Calculated properties

InBAsSb (Pmm2, No. 25) by SCAN => DOS within ~0.2 eV of E_F 0.454 states/eV per atom, mean Fermi velocity ⟨v_F⟩ 6.606 10⁵ m/s
RuNiAl₄ (R-3m, No. 166) by PBE => DOS within ~0.2 eV of E_F 0.548 states/eV per atom
Ta5WN3 (Cm) by WC => DOS within ~0.2 eV of E_F 0.459 states/eV per atom
Mo₂NiCo (P3m1, No. 156), lattice parameters set to Mo₂RuCo values by r2SCAN => DOS within ~0.2 eV of E_F 0.971 states/eV per atom, mean Fermi velocity ⟨v_F⟩ 3.314 10⁵ m/s, DOS spin polarization near E_F -16.24 %, largest atomic spin magnetic moment 1.702 μ_B
Ba₂RuNbO₆ (P4/mmm, No. 123) by PW91 => DOS within ~0.2 eV of E_F 0.250 states/eV per atom, largest atomic spin magnetic moment 0.932 μ_B
TaMoN (P4/nmm), -1.6% uniaxial strain along [100] by PBE => DOS within ~0.2 eV of E_F 0.259 states/eV per atom, strain-induced change in total energy 4.574 meV atom⁻¹, uniaxial stress σ (positive in tension) -7.487 GPa
TiTaSiGe (Pmmm, No. 47), +2% [100] uniaxial strain by PW91 => DOS within ~0.2 eV of E_F 0.497 states/eV per atom
SrCaCu₂Se₄ (P4/mmm, No. 123) by LAK => DOS within ~0.2 eV of E_F 0.273 states/eV per atom
CrTaN₂ (Cm, No. 8), lattice parameters set to CrMoN₂ values by AM05 => DOS within ~0.2 eV of E_F 0.502 states/eV per atom, mean Fermi velocity ⟨v_F⟩ 4.058 10⁵ m/s, DOS spin polarization near E_F 8.78 %, largest atomic spin magnetic moment 0.402 μ_B
HfMo (P-6m2, No. 187) by LDA => DOS within ~0.2 eV of E_F 0.889 states/eV per atom
rocksalt LuS by revPBE => DOS within ~0.2 eV of E_F 0.411 states/eV per atom, mean Fermi velocity ⟨v_F⟩ 9.505 10⁵ m/s
W₃Pt (P2/m, No. 10) by revPBE => DOS within ~0.2 eV of E_F 0.759 states/eV per atom